Calculated properties

* a single Mn adatom on Rh(110): PBEsol nearest-neighbor Rh distance at the lowest-energy site 2.46 Å, zad − z_top(clean) at the lowest-energy site 1.20 Å, Bader charge at the lowest-energy site 0.61 e, size of the adatom's Hirshfeld spin moment at its lowest-energy binding site 3.97 μB
* amorphous Ga-Zn oxide (Ga:Zn = 1:5), O atom (bonded to 4 Zn; 3.37 Å from the defect) at an O vacancy holding one H (charge +1; as H on metal; the missing O was bonded to 1 Ga and 2 Zn; nearest metals Zn at 1.7 Å, Zn at 1.9 Å, Ga at 2.4 Å, Zn at 2.8 Å and Zn at 2.8 Å): HSE06 on r²SCAN geometries (remark: such values missed their lab check; a learned potential made the glass) C_Q(¹⁷O) 2.17 MHz
* amorphous In-Ga oxide (In:Ga = 3:1), In atom (with a share of the trapped electrons; neighbours O at 2.11, 2.17 and 2.19 Å; nearest metal In at 2.80 Å; 3.25 Å from the defect) at interstitial H (charge -1; as a hydroxyl; nearest metals In at 2.6 Å, In at 2.6 Å, In at 3.0 Å, In at 3.0 Å and Ga at 3.2 Å): r2SCAN (remark: not checked against measurements; a learned potential made the glass; it may ionize in a larger cell; metals trap two of the electrons, and in HSE06 such forms are almost never as stable as charge +1; includes a lasting rearrangement of the glass; without the cell's charged background, about 0.2 eV higher per unit of positive charge; with the core hole its sign may differ) initial-state indium 1s core-electron binding energy minus its mean value in the film without defects 0.22 eV, initial-state indium 1s core-electron binding energy minus that of the same atom without the defect 0.09 eV
* HfZrO4 (Pc), Y dopant on a Hf site, polar orthorhombic phase, Hf and Zr in alternate (001) planes, charge 0, spin 1/2, about C1 symmetry, nucleus: Zr with 7 O at 2.05 to 2.23 Å, 3.16 Å from the atom with the most spin: HSE06 (remark: a lower, rearranged state exists; the defect's images may have set the spin's place; the isotropic part is numerically unsure by about 3 MHz; the isotropic part lacks core polarization) isotropic ⁹¹Zr HFCC 3.50 MHz
* hydroxylated α-cristobalite SiO2(101) (single silanols, 4.9 OH/nm²), C atom (in C2H6Ga; bonded to 2 H, C and Ga) of the adsorbed product of the step O-GaEt2* → O-GaHEt* + CH2=CH2 (earlier: GaEt3 binds at O-H and loses Et as C2H6), coverage 0.61 per nm²: r²SCAN ΔSCF on r²SCAN+rVV10 geometries (remark: not checked against measurements; the product may have lower forms) C 1s XPS binding-energy shift relative to C bonded to 2 H, C and Ga in gas-phase TEG 0.05 eV, ΔBE_initial(C 1s) vs C bonded to 2 H, C and Ga in gas-phase GaEt3 0.54 eV, final-state (screening) part of the C 1s shift (relative to C bonded to 2 H, C and Ga in gaseous GaEt3) -0.49 eV
* ZB GaAs, H at an interstitial site complexed with a Mg dopant on a Ga site, charge -1, spin 1/2, about Cs symmetry, nucleus: Mg with 1 H at 2.08 Å and 4 As at 2.53 to 2.58 Å, part of the defect, 2.08 Å from the atom with the most spin: DD-PBE0 on HSE06 geometries (remark: this charge is never the stable one; not fully relaxed; the isotropic part lacks core polarization) ²⁵Mg Fermi contact term a_iso -2.88 MHz, axial component b of the ²⁵Mg hyperfine tensor (A∥ = A_iso + 2b) -0.27 MHz
* the reaction Ir(CH2CHCH2)(CO)3(g) + 6 N2O(g) → Ir(s) + 3 CO2(g) + 3 CO(g) + 5/2 H2(g) + 6 N2(g): r²SCAN+rVV10//rev-vdW-DF2 (remark: this method missed its lab check, putting depositions too far uphill) reaction energy (electronic) -12.09 eV, reaction free energy ΔG(T = 200 °C, pi = 1 bar for each gas) -17.80 eV, reaction free energy ΔG(T = 300 °C, pi = 1 bar for each gas) -18.81 eV, reaction free energy ΔG(T = 400 °C, pi = 1 bar for each gas) -19.83 eV
* OH⁻-induced splitting of the Si–N bond of the water-solvated silicon nitride cluster SiF3-NHSi(NH2)3, 3 further explicit waters, etchant at 1 mol/L, associative path: ωB97M-V/SMD//B3LYP-D4 (remark: this method missed its lab check; the change with temperature is unreliable; ωB97M-V's Si-N barriers are far below those from measured etch rates) effective activation Gibbs energy at 80 °C (maximum rise above the lowest preceding minimum, reactants included) 65.0 kJ/mol, log10 of the pseudo-first-order Eyring rate constant per bond in s⁻¹ at 80 °C and 1 mol/L etchant 3.3
* intact Hf–O bond close to the HfO2/InP(001) interface with In termination, 3.0 Å into the amorphous HfO2 from interface 1, the upper cation-terminated (001) face of InP against HfO2, total charge 0, reaction: Hf-O + H2 → Hf-H + H-O: HSE06 + transition-state theory with a kT/h prefactor (remark: one path at one site in one model; the bonds that change differ from those named; may include a change elsewhere in the stack; not checked against measurements) decadic logarithm of the forward rate constant in 1/s, corrected for zero-point energy, at 125 °C 6.6, decadic logarithm of the forward rate constant in 1/s, corrected for zero-point energy, at 400 °C 9.4, common logarithm of the zero-point-corrected back-reaction rate in s⁻¹ at 125 °C 6.2, common logarithm of the zero-point-corrected back-reaction rate in s⁻¹ at 400 °C 9.2
* SiO2 on GaN(1-100), N vacancy (charge -1; 0.6 Å into the GaN from the interface; nearest its centre are Ga at 1.8 Å, Ga at 1.8 Å and Ga at 1.9 Å) in a stack: PBEsol on HSE06 geometries (remark: atoms' shifts narrowly missed their lab check; one small model of the interface) defect-induced Ga 2p XPS binding energy shift in the initial-state approximation for the one atom of the lower-valued of 2 types located 1.8 Å from the center of the defect -0.67 eV, defect-induced chemical shift of the gallium 2p binding energy (initial state, one atom, higher-valued of 2 environments at 1.8 Å from the defect centre) -0.56 eV, defect-induced initial-state Ga 2p core-level shift for one atom 1.9 Å from the defect center -0.71 eV, defect-induced initial-state Si 2p core-level shift for one atom 2.1 Å from the defect center -0.83 eV, defect-induced initial-state O 1s core-level shift for one atom 2.5 Å from the defect center -0.38 eV, defect-induced initial-state O 1s core-level shift for one atom 2.9 Å from the defect center -0.51 eV
* cubic In2O3, F at an interstitial site complexed with a Hf dopant on an In site, charge +1, spin 1/2, on the In site with 6 O at a mean 2.19 Å, about C1 symmetry, nucleus: F with 1 Hf at 2.07 Å, 1 In at 2.17 Å and 1 O at 2.23 Å, part of the defect, 2.23 Å from the atom with the most spin: HSE06 (remark: a lower, rearranged state exists; in a test radical the isotropic part was over 25% off the all-electron value) principal fluorine-19 hyperfine coupling closest to zero 7.08 MHz, intermediate-magnitude principal value of the ¹⁹F hyperfine tensor 10.4 MHz, ¹⁹F principal hyperfine coupling constant (largest in magnitude) 440 MHz, core contribution to the ¹⁹F Fermi-contact hyperfine coupling -100 MHz
* Ge(111) covered by 1 ML H (one per top Ge atom), etch step (*Ge)GeCl3 + Cl(g) → *Ge• + GeCl4(g) (Cl• breaking the last Ge-Ge back bond), 1.25 nm² cell: r²SCAN+rVV10 (remark: this method missed its lab check on barriers; a barrierless path may exist; any barrier to the etchant's arrival is left out; its electronic state is in doubt; semilocal DFT tends to lower or remove radicals' barriers; the saddle covers only a later part of the step) barrier height measured from the initial state of the reaction path 0.27 eV, effective activation energy Ea,eff (largest uphill climb from any state to a later one, desorption included) 0.44 eV
* α-Al2O3, C dopant on an O site, net spin 1 μB at charge +1 and 2 μB at charge 0: HSE06 (remark: one charge is never the lowest (negative U); a lower electronic state was found; the carrier changes its orbital on the way; one vibration describes it poorly; from an extrapolated curve; such barriers missed their lab check, and real ones can be far lower) classical electron capture barrier at charge +1 from the configuration coordinate diagram 0.00 eV
* TS of the ligand exchange Ti(CH3)Cl3(g) + Zn(C2H5)2(g) → Ti(C2H5)(CH3)Cl2(g) + Zn(C2H5)Cl(g), singlet path: ωB97X-D3(BJ) d(Ti–Cl) of the breaking bond 2.44 Å, Mayer bond order of the breaking Ti–Cl bond 0.69, d(Zn–C) of the breaking bond 2.12 Å, Mayer bond order of the breaking Zn–C bond 0.51, r(Ti–C) for the bond being formed 2.27 Å, Mayer bond order of the developing titanium–carbon bond 0.61
* Ti3SiC2 (P63/mmc), Re dopant on a Si site: optB86b-vdW on r²SCAN geometries (remark: not checked against measurements) Re impurity formation energy, referenced to bulk Re and bulk Si 1.83 eV
* In in place of one Ti atom 0.2 Å below the Si/Ti-terminated Ti5Si3(0001) surface: r²SCAN+rVV10 on rescaled rev-vdW-DF2 geometries (remark: the same calculation in rev-vdW-DF2 missed its lab check on pure metals; the slab may have a lower magnetic state) substitutional impurity formation energy (μ_In set by gaseous InH3 minus 3/2 H2, μ_Ti by bulk solid Ti) -1.83 eV, segregation energy relative to the equivalent site 5.1 Å below the surface (negative if this site is favored) -1.68 eV
* InGaZnO4 (P2/m), W dopant on an In site complexed with a Mg dopant on a Zn site, Ga and Zn ordered in rows, charge +2, spin 1/2, on the In site with 6 O at a mean 2.19 Å, about C1 symmetry, nucleus: In with 6 O at 2.13 to 2.29 Å, 3.35 Å from the atom with the most spin, mean of 2 alike: HSE06 (remark: sensitive to the k-mesh; the isotropic part lacks core polarization) smallest-magnitude principal component of the indium-115 hyperfine interaction 363 MHz, principal ¹¹⁵In hyperfine coupling constant of intermediate magnitude 364 MHz, ¹¹⁵In hyperfine A-tensor eigenvalue with the largest absolute value 380 MHz
* zinc-blende InP (F-43m), P monovacancy complexed with a N dopant on a P site, charge +1, atom: P with 4 In at 2.54 to 2.60 Å, 4.1 Å from the defect: PBEsol ΔSCF on r²SCAN geometries (remark: such values missed their lab check, which had only other elements; one k-point can split like atoms by about 0.3 eV) P 2p BE shift vs. pristine crystal 0.36 eV
* diamond cubic Si (Fd-3m), Li at an interstitial site complexed with substitutional In, charge 0, C3v symmetry, atom: the defect's Li, with 9 Si and 1 In as neighbours: PBEsol at r²SCAN's lattice ωE (stiffest axis, all other atoms clamped, 64-site cell, 1 k-point) 404 cm^-1
* amorphous Al2O3 film on a monolayer of MoS2, S atom (bonded to 3 Mo at 2.38 to 2.39 Å; 3.1 Å from the defect's centre; 1.6 Å into the monolayer MoS2 from the interface) at S on O's site (charge 0; 1.0 Å into the amorphous Al2O3 from the interface) in a stack: HSE06 on HSE06+D3(BJ) geometries (remark: one small model of the interface) ground-state IAO charge of S -0.14 e
* borosilicate glass B-O scission by OH⁻ (aqueous, cluster model B(OH)2-OSi(OH)3), 6 further explicit waters, etchant at 1 mol/L, associative path: ωB97M-V/SMD//B3LYP-D4 (remark: this method missed its lab check) free energy of the product complex with respect to the isolated reactants at 25 °C -19.9 kJ/mol
* bare HfO2(-111) (monoclinic), reaction InMe3 → InMe2* + Me* (dissociative adsorption), 1.31 nm² cell: HSE06-D3(BJ)//r²SCAN+rVV10 calculated E_LUMO − E_HOMO of the thin slab before the step (surface states counted) 5.62 eV, E_HOMO (slab, vs. vacuum, before reaction) -7.55 eV, pre-reaction slab LUMO (vs. vacuum) -1.94 eV, calculated HOMO–LUMO gap of the thin slab with adsorbed reaction products (including surface states) 4.25 eV
* ZnTe (F-43m), As on Zn's site, charge +1, no free-carrier scattering, 1e20 defects/cm³: PBEsol (partly with r²SCAN force constants) + T-matrix and Boltzmann transport (remark: the same calculation in r2SCAN missed its lab check on dopants that give free carriers; the defect's scattering is probably a little low; from a small supercell, whose images affect the defect strongly) mean phonon-defect scattering rate τ⁻¹ at a frequency of 0.5 THz 0.65 ns⁻¹, mean phonon-defect scattering rate τ⁻¹ at a frequency of 1 THz 38 ns⁻¹, mean phonon-defect scattering rate τ⁻¹ at a frequency of 1.5 THz 48 ns⁻¹, mean phonon-defect scattering rate τ⁻¹ at a frequency of 2 THz 29 ns⁻¹
* Ge on Si's site near the interface of SiO2 on Si0.75Ge0.25(110) strained to Si, 5.0 Å into the amorphous SiO2 from interface 1, at a site bonded to 4 O, Fermi level at the VBM of Si0.75Ge0.25, against Ge and Si: r2SCAN (remark: one site in one model; not checked against measurements) defect formation energy in charge state 0 3.90 eV
* Co (P63/mmc), diffusion of interstitial He, ferromagnetic, at the highest saddle for diffusion along [001], He next to 6 Co: RPBE lower He vibrational frequency ħω normal to the jump path in a rigid host lattice 39 meV, upper local-mode energy ħω_⊥ of helium transverse to the path (frozen host) 39 meV
* amorphous In-Zn-O with In:Zn = 2:1, In atom (bonded to 5 O; 2.38 Å from the defect) at an O vacancy (charge +2; the missing O was bonded to 4 In and 1 Zn; nearest metals In at 2.3 Å, In at 2.3 Å, Zn at 2.4 Å, In at 2.4 Å and In at 2.5 Å): r2SCAN (remark: not checked against measurements; a learned potential made the glass; without the cell's charged background, about 0.2 eV higher per unit of positive charge; with the core hole its sign may differ) initial-state indium 1s core-electron binding energy minus its mean value in the film without defects 0.37 eV, initial-state indium 1s core-electron binding energy minus that of the same atom without the defect -0.13 eV
* formation of Y(SiClF2)Cl2 from YCl3 and SiF2 via gas-phase insertion: transition-state theory with Eckart tunneling on ωB97M-V//ωB97X-D3(BJ) (remark: this method missed its lab check on rates; overstated, as the saddle lies below the reactants; may be far slower at low pressure) log10 of the fraction of collisions leading to reaction at 100 °C (high-pressure limit) -3.2, log10 of the fraction of collisions leading to reaction at 200 °C (high-pressure limit) -3.6, log10 of the fraction of collisions leading to reaction at 300 °C (high-pressure limit) -3.9, log10 of the fraction of collisions leading to reaction at 400 °C (high-pressure limit) -4.0
* hydrogen-covered GaN(000-1), reaction AlCH3(g) + H* → AlH(CH3)* (insertion in a surface bond) at a surface N atom, H on three top atoms in four, 1.05 nm² cell: transition-state theory on ωB97M-V//r²SCAN+rVV10 (remark: not checked against measurements) log10 of the number of barrier crossings per second per free site from the gas at 1 Torr, 900 °C 4.6, log10 of the number of barrier crossings per second per free site from the gas at 1 Torr, 1100 °C 4.4, log10 of the rate coefficient in s⁻¹ for crossing the barrier out of the adsorbed state at 700 °C 8.1, log10 of the rate coefficient in s⁻¹ for crossing the barrier out of the adsorbed state at 900 °C 9.0, log10 of the rate coefficient in s⁻¹ for crossing the barrier out of the adsorbed state at 1100 °C 9.7
* gas-phase formation of CuBr and HCl from CuCl and HBr by protonolysis: collision theory for hard spheres 5 Å across (remark: not checked against measurements; no saddle was found, and the real rate may be far lower) upper bound on log10(k∞/cm³ molecule⁻¹ s⁻¹) at 100 °C -9.5, upper bound on log10(k∞/cm³ molecule⁻¹ s⁻¹) at 200 °C -9.4, upper bound on log10(k∞/cm³ molecule⁻¹ s⁻¹) at 300 °C -9.4, upper bound on log10(k∞/cm³ molecule⁻¹ s⁻¹) at 400 °C -9.4
* clean β-Ga2O3(010) surface, band of the antisymmetric C-H stretch of CH3 bonded to Si (4 modes per cell) at the reacting site after the step SiMe3(NMe2) → SiMe3* + NMe2*, 1.4 nm² cell: PBEsol (remark: such values missed their lab check in r2SCAN+rVV10; the product may have lower forms) intensity-weighted mean harmonic frequency 3024 cm^-1
* m-ZrO2, Mn dopant on a Zr site, net spin 3 μB at charge 0 and 4 μB at charge -1: DD-r²SCAN (remark: the host also self-traps holes; from an extrapolated curve; such barriers missed their lab check, and real ones can be far lower) ΔEb for hole capture, q = -1 (classical, from potential energy curves along the configuration coordinate) 0.24 eV
* an isolated pair of neutral Os and Tl atoms, lowest electronic state found, head-on collision, by centre-of-mass energy: scalar-relativistic ωB97M-V (remark: not checked against measurements) distance of closest approach at 300 eV 1.035 Å, distance of closest approach at 1000 eV 0.788 Å, distance of closest approach at 3000 eV 0.594 Å